First-principles data

Crystal & Case & Method & Remark & Result \\
\hline
gaseous ZnI2 & name: zinc diiodide & binary-encounter-Bethe (BEB) theory on G0W0 levels//ωB97X-D3(BJ) & not checked against measurements & electron-impact ionization rate coefficient (Maxwellian electrons, kT = 2 eV) 6.6e-16 m³/s; electron-impact ionization rate coefficient (Maxwellian electrons, kT = 3 eV) 4.9e-15 m³/s; electron-impact ionization rate coefficient (Maxwellian electrons, kT = 5 eV) 2.8e-14 m³/s; electron-impact ionization rate coefficient (Maxwellian electrons, kT = 10 eV) 1.2e-13 m³/s \\
gaseous LaOCl & name: chlorooxolanthanum & binary-encounter-Bethe (BEB) theory on G0W0 levels//ωB97X-D3(BJ) & not checked against measurements & electron-impact ionization rate coefficient (Maxwellian electrons, kT = 2 eV) 6.2e-16 m³/s; electron-impact ionization rate coefficient (Maxwellian electrons, kT = 3 eV) 4.3e-15 m³/s; electron-impact ionization rate coefficient (Maxwellian electrons, kT = 5 eV) 2.3e-14 m³/s; electron-impact ionization rate coefficient (Maxwellian electrons, kT = 10 eV) 1e-13 m³/s \\
gaseous Cr(CO)5(PF3) & name: pentacarbonyl(trifluorophosphine)chromium & binary-encounter-Bethe (BEB) theory on Hartree-Fock orbitals with an ωB97M-V threshold & not checked against measurements; its ionization threshold is unsure & electron-impact ionization rate coefficient (Maxwellian electrons, kT = 2 eV) 2.9e-16 m³/s; electron-impact ionization rate coefficient (Maxwellian electrons, kT = 3 eV) 2.1e-15 m³/s; electron-impact ionization rate coefficient (Maxwellian electrons, kT = 5 eV) 1.5e-14 m³/s; electron-impact ionization rate coefficient (Maxwellian electrons, kT = 10 eV) 9.3e-14 m³/s \\
gaseous HfCpCl & name: chloro(cyclopentadienyl)hafnium & binary-encounter-Bethe (BEB) theory on G0W0 levels//ωB97X-D3(BJ) & not checked against measurements; a ground state's spin is unsure; spin-contaminated & electron-impact ionization rate coefficient (Maxwellian electrons, kT = 2 eV) 2.1e-15 m³/s; electron-impact ionization rate coefficient (Maxwellian electrons, kT = 3 eV) 1e-14 m³/s; electron-impact ionization rate coefficient (Maxwellian electrons, kT = 5 eV) 4.5e-14 m³/s; electron-impact ionization rate coefficient (Maxwellian electrons, kT = 10 eV) 1.8e-13 m³/s \\
gaseous SnH3(OH) & name: trihydrido(hydroxo)tin & binary-encounter-Bethe (BEB) theory on G0W0 levels//ωB97X-D3(BJ) & not checked against measurements & electron-impact ionization rate coefficient (Maxwellian electrons, kT = 2 eV) 1.3e-16 m³/s; electron-impact ionization rate coefficient (Maxwellian electrons, kT = 3 eV) 1.3e-15 m³/s; electron-impact ionization rate coefficient (Maxwellian electrons, kT = 5 eV) 9.2e-15 m³/s; electron-impact ionization rate coefficient (Maxwellian electrons, kT = 10 eV) 4.9e-14 m³/s \\
gaseous NHiPr & name: isopropylaminyl radical & binary-encounter-Bethe (BEB) theory on G0W0 levels//ωB97X-D3(BJ) & not checked against measurements & electron-impact ionization rate coefficient (Maxwellian electrons, kT = 2 eV) 1.6e-16 m³/s; electron-impact ionization rate coefficient (Maxwellian electrons, kT = 3 eV) 1.6e-15 m³/s; electron-impact ionization rate coefficient (Maxwellian electrons, kT = 5 eV) 1.2e-14 m³/s; electron-impact ionization rate coefficient (Maxwellian electrons, kT = 10 eV) 7e-14 m³/s \\
gaseous InCl3(OMe2) & name: trichloro(dimethyl ether)indium & binary-encounter-Bethe (BEB) theory on G0W0 levels//ωB97X-D3(BJ) & not checked against measurements & electron-impact ionization rate coefficient (Maxwellian electrons, kT = 2 eV) 3.8e-16 m³/s; electron-impact ionization rate coefficient (Maxwellian electrons, kT = 3 eV) 3.7e-15 m³/s; electron-impact ionization rate coefficient (Maxwellian electrons, kT = 5 eV) 2.7e-14 m³/s; electron-impact ionization rate coefficient (Maxwellian electrons, kT = 10 eV) 1.4e-13 m³/s \\
gaseous Al(CH2tBu)Cl2 & name: dichloro(neopentyl)aluminium & binary-encounter-Bethe (BEB) theory on G0W0 levels//ωB97X-D3(BJ) & not checked against measurements & electron-impact ionization rate coefficient (Maxwellian electrons, kT = 2 eV) 3.9e-16 m³/s; electron-impact ionization rate coefficient (Maxwellian electrons, kT = 3 eV) 3.9e-15 m³/s; electron-impact ionization rate coefficient (Maxwellian electrons, kT = 5 eV) 2.9e-14 m³/s; electron-impact ionization rate coefficient (Maxwellian electrons, kT = 10 eV) 1.6e-13 m³/s \\
gaseous GeCl2(SMe2) & name: dichloro(dimethyl sulfide)germanium & binary-encounter-Bethe (BEB) theory on G0W0 levels//ωB97X-D3(BJ) & not checked against measurements & electron-impact ionization rate coefficient (Maxwellian electrons, kT = 2 eV) 7e-16 m³/s; electron-impact ionization rate coefficient (Maxwellian electrons, kT = 3 eV) 5.4e-15 m³/s; electron-impact ionization rate coefficient (Maxwellian electrons, kT = 5 eV) 3.3e-14 m³/s; electron-impact ionization rate coefficient (Maxwellian electrons, kT = 10 eV) 1.6e-13 m³/s \\
gaseous SnCl(OH)3 & name: chlorotrihydroxotin & binary-encounter-Bethe (BEB) theory on Hartree-Fock orbitals with an ωB97M-V threshold & not checked against measurements & electron-impact ionization rate coefficient (Maxwellian electrons, kT = 2 eV) 8.8e-17 m³/s; electron-impact ionization rate coefficient (Maxwellian electrons, kT = 3 eV) 1.1e-15 m³/s \\
gaseous C2H3Cl & name: chloroethylene & binary-encounter-Bethe (BEB) theory on G0W0 levels//ωB97X-D3(BJ) & not checked against measurements & electron-impact ionization rate coefficient (Maxwellian electrons, kT = 2 eV) 1.8e-16 m³/s; electron-impact ionization rate coefficient (Maxwellian electrons, kT = 3 eV) 1.6e-15 m³/s; electron-impact ionization rate coefficient (Maxwellian electrons, kT = 5 eV) 1.1e-14 m³/s; electron-impact ionization rate coefficient (Maxwellian electrons, kT = 10 eV) 5.8e-14 m³/s \\
gaseous TiCl3Br & name: bromotrichlorotitanium & binary-encounter-Bethe (BEB) theory on G0W0 levels//ωB97X-D3(BJ) & not checked against measurements & electron-impact ionization rate coefficient (Maxwellian electrons, kT = 2 eV) 3.1e-16 m³/s; electron-impact ionization rate coefficient (Maxwellian electrons, kT = 3 eV) 3.1e-15 m³/s; electron-impact ionization rate coefficient (Maxwellian electrons, kT = 5 eV) 2.3e-14 m³/s; electron-impact ionization rate coefficient (Maxwellian electrons, kT = 10 eV) 1.2e-13 m³/s \\
gaseous LaH(OEt)2 & name: diethoxohydridolanthanum & binary-encounter-Bethe (BEB) theory on G0W0 levels//ωB97X-D3(BJ) & not checked against measurements & electron-impact ionization rate coefficient (Maxwellian electrons, kT = 2 eV) 1e-15 m³/s; electron-impact ionization rate coefficient (Maxwellian electrons, kT = 3 eV) 6.6e-15 m³/s; electron-impact ionization rate coefficient (Maxwellian electrons, kT = 5 eV) 3.6e-14 m³/s; electron-impact ionization rate coefficient (Maxwellian electrons, kT = 10 eV) 1.7e-13 m³/s \\
gaseous GeCl2(thf) & name: dichloro(tetrahydrofuran)germanium & binary-encounter-Bethe (BEB) theory on G0W0 levels//ωB97X-D3(BJ) & not checked against measurements & electron-impact ionization rate coefficient (Maxwellian electrons, kT = 2 eV) 6.2e-16 m³/s; electron-impact ionization rate coefficient (Maxwellian electrons, kT = 3 eV) 5.1e-15 m³/s; electron-impact ionization rate coefficient (Maxwellian electrons, kT = 5 eV) 3.3e-14 m³/s; electron-impact ionization rate coefficient (Maxwellian electrons, kT = 10 eV) 1.7e-13 m³/s \\
gaseous AsCl2(NCO) & name: dichloro(isocyanato)arsine & binary-encounter-Bethe (BEB) theory on G0W0 levels//ωB97X-D3(BJ) & not checked against measurements & electron-impact ionization rate coefficient (Maxwellian electrons, kT = 2 eV) 2.3e-16 m³/s; electron-impact ionization rate coefficient (Maxwellian electrons, kT = 3 eV) 2.3e-15 m³/s; electron-impact ionization rate coefficient (Maxwellian electrons, kT = 5 eV) 1.7e-14 m³/s; electron-impact ionization rate coefficient (Maxwellian electrons, kT = 10 eV) 9.5e-14 m³/s \\
gaseous PFCl2 & name: dichlorofluorophosphine & binary-encounter-Bethe (BEB) theory on G0W0 levels//ωB97X-D3(BJ) & not checked against measurements & electron-impact ionization rate coefficient (Maxwellian electrons, kT = 2 eV) 1.6e-16 m³/s; electron-impact ionization rate coefficient (Maxwellian electrons, kT = 3 eV) 1.6e-15 m³/s; electron-impact ionization rate coefficient (Maxwellian electrons, kT = 5 eV) 1.2e-14 m³/s; electron-impact ionization rate coefficient (Maxwellian electrons, kT = 10 eV) 6.8e-14 m³/s \\